| Formula | System | Functional | Remark | Result |
|---|---|---|---|---|
| β-silicon nitride | pair made of an O interstitial defect and O on the N site (O_i–O_N), charge -1, on the N site with 3 Si at 1.73 Å, atom: O with 2 Si at 1.61 to 1.93 Å, part of the defect | PBEsol ΔSCF on r2SCAN geometries | such values missed their lab check | O 1s core-level binding energy shift relative to substitutional O on the N site in charge state +1 -4.63 eV |
| gaseous RhCp(C2H4) | name: (cyclopentadienyl)(ethylene)rhodium | ωB97M-V//ωB97X-D3(BJ) | - | Rh 4d contribution to the orbital from which the electron is removed in vertical ionisation 49 %; C 2p contribution to the orbital from which the electron is removed in vertical ionisation 48 %; rms radius of the orbital vacated by ionization without geometry relaxation 1.8 angstrom |
| monoclinic (P21/c) Hf0.5Zr0.5O2 with Y on 6.25% of the cation sites, Ga on 6.25% of the cation sites and compensating vacancies on 3.12% of the O sites | stress-free, one quasi-random Hf14Zr14Y2Ga2O62 cell | r2SCAN+rVV10 | - | effective coordination number of Y 6.7; average first-shell bond length of Y 2.270 angstrom; effective coordination number of Hf 6.5; average first-shell bond length of Hf 2.115 angstrom; effective coordination number of Zr 6.6; average first-shell bond length of Zr 2.138 angstrom |
| Rh(NH2)2⁻ + NH2 channel of dissociative attachment to Rh(NH2)3 in the gas phase | - | CCSD(T)//ωB97X-D3(BJ) | not checked against measurements; a ground state's spin is unsure | thermochemical threshold at 0 K 1.69 eV |